We ran PBEsol on a P_Si substitutional defect at the Σ5 (210)[001] symmetric tilt GB in NiSi2 (fluorite) (one solute atom per 1.30 nm²) (remark: not checked against measurements) and found that its E_seg,min (from a substitutional site in bulk NiSi2, negative if bound) is -0.69 eV.